Computed values

CuSi₂P₃ [Cc, No. 9] by DFT (r2SCAN) (remark: signs depend on the cell's orientation) → piezoelectric stress coefficient e31 0.07 C m⁻², piezoelectric stress coefficient e32 0.06 C m⁻², piezoelectric stress coefficient e33 -0.32 C m⁻², piezoelectric stress coefficient e35 0.03 C m⁻²
Bi2TiO5 [Cmc21] by DFT (r2SCAN) (remark: signs depend on the cell's orientation) → piezoelectric stress coefficient e15 -0.24 C m⁻², piezoelectric stress coefficient e24 0.79 C m⁻², piezoelectric stress coefficient e31 1.40 C m⁻², piezoelectric stress coefficient e32 1.55 C m⁻², piezoelectric stress coefficient e33 2.12 C m⁻²
Y₃GdO₆ [C2, No. 5] by r²SCAN and HSE06 (remark: signs depend on the cell's orientation) → piezoelectric stress coefficient e14 0.00 C m⁻², piezoelectric stress coefficient e16 0.01 C m⁻², piezoelectric stress coefficient e21 0.03 C m⁻², piezoelectric stress coefficient e22 0.04 C m⁻², piezoelectric stress coefficient e23 0.03 C m⁻², piezoelectric stress coefficient e25 0.00 C m⁻²
cesium beryllium borate fluoride [R32, No. 155] by DFT (r2SCAN) (remark: signs depend on the cell's orientation) → piezoelectric stress coefficient e11 0.01 C m⁻², piezoelectric stress coefficient e14 -0.02 C m⁻²
beta-Hg₃K₂Ge₂S₈ by r²SCAN+rVV10 and r²SCAN (remark: signs depend on the cell's orientation) → piezoelectric stress coefficient e14 0.07 C m⁻², piezoelectric stress coefficient e16 -0.04 C m⁻², piezoelectric stress coefficient e21 -0.03 C m⁻², piezoelectric stress coefficient e22 0.05 C m⁻², piezoelectric stress coefficient e23 0.08 C m⁻², piezoelectric stress coefficient e25 0.03 C m⁻²
Co3MnS4 [P-43m] by r²SCAN+U and HSE06 (remark: signs depend on the cell's orientation) → piezoelectric stress coefficient e14 -0.23 C m⁻²
Bi₄Th₃ [I4̄3d, No. 220] by r²SCAN+rVV10 and r²SCAN (remark: signs depend on the cell's orientation) → piezoelectric stress coefficient e14 -0.29 C m⁻²
Bi2CoAlO6 [R3] by r²SCAN+U (remark: signs depend on the cell's orientation) → piezoelectric stress coefficient e11 0.05 C m⁻², piezoelectric stress coefficient e14 -0.17 C m⁻², piezoelectric stress coefficient e15 3.32 C m⁻², piezoelectric stress coefficient e22 1.23 C m⁻², piezoelectric stress coefficient e31 1.94 C m⁻², piezoelectric stress coefficient e33 4.28 C m⁻²